Task: estimate the DFT (LDA) result for Mg8Si3GeO16 in Pm, monoclinic (remark: doubtful: it includes the strain energy of another functional's geometry).
Answer: E_f -3.0 eV per atom

Task: estimate the DFT-PBEsol result for HfZr2Zn3 in I4/mmm (I4/mmm order with 67% unlike pairs).
Answer: E_f -0.3 eV per atom

Task: estimate the DFT (LDA) result for ordered Si0.5Ge0.4Sn0.1 in Imm2, orthorhombic (remark: doubtful: it includes the strain energy of another functional's geometry).
Answer: E_f 0.1 eV per atom

Q: What does DFT-PBEsol give for Sn2Cr3S8 in C2/m, monoclinic?
A: The E_f is -0.6 eV per atom.

Task: estimate the DFT-PBEsol result for Ag2Te3 in Fdd2, orthorhombic.
Answer: E_f 0.1 eV per atom

Task: estimate the PET-MAD-S 1.6 (machine-learned potential) result for Pb6Mg4Se4TeS5 in Pm, monoclinic.
Answer: E_f -1.0 eV per atom

Task: estimate the DFT-HSE06 result for SrNi2Si2 in I4/mmm, tetragonal.
Answer: E_f -0.5 eV per atom

Task: estimate the DFT-HSE06 result for B2AsBi in R3m.
Answer: E_f 0.5 eV per atom